DFT results

Task: estimate the SG4 result for Sc3Ru2Tl in P4/mmm.
Answer: volume 18 Å³ per atom